With DFT (LDA), we obtain for a sheet of GeC (P63/mmc) (2 layers) an energy of cleavage of 0.20 J/m^2.
With MACE-MPA-0+D3(BJ) (machine-learned potential), we obtain for a sheet of MoSeTe (P-3m1) (1 layer) an energy of cleavage of 0.53 J/m^2.
Calculations on a 2D form of Sn3S2Se4 (No. 12) (layer count 2) with DFT (LDA) yield an energy of cleavage of 0.21 J/m^2.
Calculations on a 2D form of FeOCl-type zirconium nitride bromide (1 monolayer) with MACE-MPA-0+D3(BJ) (machine-learned potential) yield an energy of cleavage of 0.21 J/m^2.
With r²SCAN+D3(BJ), we obtain for a sheet of β-InSe (P63/mmc) (2 layers) an energy of cleavage of 0.26 J/m^2.
Calculations on a 2D form of plumbous bromide (PbBr2) (No. 62) (1 monolayer) with DFT (LDA) yield an energy of cleavage of 0.18 J/m^2.
Calculations on a 2D form of P-aurous bromide (1 monolayer) with r²SCAN+D3(BJ) yield an energy of cleavage of 0.27 J/m^2.
Calculations on a sheet of InGaS2 (R3m) (3 layers) with vdW-DF yield an energy of cleavage of 0.25 J/m^2.
Calculations on a 2D form of lead(IV) fluoride (PbF4) (No. 139) (1 monolayer) with r²SCAN+D3(BJ) yield an energy of cleavage of 0.37 J/m^2.
With PBE+D3(BJ), we obtain for a sheet of alpha-AgF2 (Pbca) (2 layers) an energy of cleavage of 0.51 J/m^2.
With PBE+D3(BJ), we obtain for a 2D form of HfSSe (No. 186) (layer count 3) an energy of cleavage of 0.41 J/m^2.
Calculations on a sheet of Zn2AsBr (R3m) (2 layers) with PBE+D3(BJ) yield an energy of cleavage of 0.32 J/m^2.